1. Co₁₅Fe₂Sc₂ in R-3m: r2SCAN N(EF) 0.68 per eV per atom
2. InSn₂Zn₂ in P4/mbm: r2SCAN abs(CQ) for In 125 MHz, highest In NQR frequency 20.9 MHz, principal component of the electric field gradient at the tin site 7.64 ×10²¹ V/m², EFG asymmetry parameter η at the Sn site 0.26
3. AuBaIn₆ in P4/mmm: r2SCAN N(EF) 0.30 per eV per atom
4. HfTi2Mo in Immm: r2SCAN abs(CQ) for Ti 15.0 MHz, highest Ti NQR frequency 3.14 MHz, principal component of the electric field gradient at the molybdenum site 6.65 ×10²¹ V/m², EFG asymmetry parameter η at the Mo site 0.16, abs(CQ) for Mo 3.54 MHz, highest Mo NQR frequency 1.06 MHz
5. HfRu₄Y₃ in P4/mmm: r2SCAN mean net atomic charge of Y from Bader analysis 1.50 e, mean net atomic charge of Hf from Bader analysis 1.56 e, mean net atomic charge of Ru from Bader analysis -1.51 e
6. NbRh₅Zr₂ in Pbam: r2SCAN perceptual lightness L* 78, CIE a* 0.00, CIELAB b* 2, chroma (C*ab) 2
7. GaLaO₆Po in P-31c: r2SCAN E_f -1.98 eV/atom
8. Ba3InRu2O9 in P-3m1: r2SCAN largest sphere-integrated spin magnetisation 1.31 μB
9. NiO₆SrTe in P312: r2SCAN+U shifted to the HSE06 gap n(E ⊥ c) at 589 nm 2.35, real part of the refractive index for E ∥ c at 589 nm 2.07
10. BBr₃C₂Gd₄ in P2₁/m: r2SCAN N(EF) 0.18 per eV per atom
11. SbPF6 in Pm: r2SCAN+rVV10 band-gap shift per unit pressure 88.2 meV/GPa, calculated dE_g/d ln V -1.21 eV, calculated derivative of the smallest direct gap with respect to ln V -0.28 eV, inverse volume compressibility 13.7 GPa
12. AsAuSb₂ in Pmm2: r2SCAN mass density 8.92 g/cc
13. O₈PbV₂Zr in P-3m1: r2SCAN me* (∥ ab) 1.1 m_e, electron mass parallel to the c-axis 13 m_e
14. GeNi₂PY in I4mm: r2SCAN principal component of the electric field gradient at the yttrium site -1.17 ×10²¹ V/m², EFG asymmetry parameter η at the Y site 0.00, principal component of the electric field gradient at the nickel site 0.96 ×10²¹ V/m², EFG asymmetry parameter η at the Ni site 0.39, abs(CQ) for Ni 3.76 MHz, highest Ni NQR frequency 1.93 MHz
15. γ0-Li₂O₄SiZn: r2SCAN elastic constant C44 50.2 GPa, elastic constant C55 59.8 GPa, elastic constant C66 48.6 GPa, elastic constant C15 4.3 GPa, elastic constant C25 3.8 GPa, elastic constant C35 6.1 GPa
16. MgN₆Zr₅ in C2/m: r2SCAN ρλ figure of merit along the worst transport axis 17.3 ×10⁻¹⁶ Ω m²
17. AgCaP in Pnma: r2SCAN bulk modulus 73 GPa
18. Cm₂O₂(CN₂) in P-3m1: r2SCAN electron density-of-states effective mass 1.2 m_e, CB effective density of states at 300 K 3.5e+19 cm⁻³, gap to the next-higher conduction band in the same spin channel 0.13 eV, hole effective mass mp* 3.7 m_e, valence-band density-of-states effective mass 6.4 m_e, Nv at 300 K 4.1e+20 cm⁻³
19. YSnS in P4/nmm: HSE06 calculated energy band gap 0.00 eV
20. C₁₈H₁₂CuIN₆S₂ in P-1: r2SCAN+rVV10 shear modulus 4.8 GPa, Young's modulus 12.7 GPa, lateral contraction ratio ν 0.33, mass density 1.93 g/cc, inverse volume compressibility 9.6 GPa, universal elastic anisotropy (AU) 4.7
21. GaPtRhZr in I-4m2: r2SCAN perceptual lightness L* 80, CIE a* -3, CIELAB b* 4, chroma (C*ab) 5
22. KO₄PZn in Pna2₁: r2SCAN m*h,b 6.8 m_e, effective hole mass along the crystallographic c axis 13 m_e, m*h,a 28 m_e
23. Ga₄IrRh₂ in Cmmm: r2SCAN perceptual lightness L* 77, CIE a* -5, CIELAB b* 4, chroma (C*ab) 6
24. AgB₄Mn₃O₁₂ in R32: HSE06 calculated band gap in one spin channel 3.63 eV